crystal; symmetry; case; functional; result
BiSbTe3; P1, triclinic; -; PBE+D3(BJ); "a-axis lattice constant 4.327 Å; lattice parameter b 10.33 Å; lattice constant c 11.46 Å"
C; Fmmm; N substituting for C, 1 in 64; r2SCAN+rVV10; "a-axis lattice constant 2.453 Å; lattice parameter b 4.248 Å; average of the 3 shortest interatomic distances from the doping site 1.404 Å"
Bi4Se5Te; C2/m; -; PBE+D3(BJ); "a-axis lattice constant 19.27 Å; lattice parameter b 4.185 Å; lattice constant c 7.245 Å; mass density 7.782 g/cm³; nearest-neighbor distance averaged over all atoms 2.920 Å; cell angle beta (conventional cell) 97.21 deg"
ordered Sn0.5Si0.5O2; C2221, orthorhombic; In(Si) defect, 1/4 substitution; GGA-PBE; "a-axis lattice constant 7.455 Å; lattice parameter b 7.706 Å; lattice constant c 7.744 Å; average of the 4 shortest interatomic distances from the doping site 2.056 Å; volume change per atom 6.170 %"
Al3In3P5As; P3m1, trigonal; -; GGA-PBEsol; "a-axis lattice constant 4.022 Å; lattice constant c 19.90 Å"
Zr2SrBaO6; I-42m, tetragonal; -; GGA-PBE; "a-axis lattice constant 5.888 Å; lattice constant c 8.454 Å; mass density 5.703 g/cm³; nearest-neighbor distance averaged over all atoms 2.237 Å; smallest interatomic separation 2.114 Å"
In3AlNSb3; R3m, rhombohedral; Se(N) defect, biaxially strained by +1.2% in the ordered crystal's own (0001) plane, 1 out of 4; GGA-PBEsol; "a-axis lattice constant 8.587 Å; lattice constant c 10.55 Å; ⟨dNN⟩ at the dopant site 2.544 Å; volume change per atom 2.331 %"
BaZrO3; I4/mcm; -; GGA-PBEsol; "a-axis lattice constant 5.910 Å; lattice constant c 8.381 Å"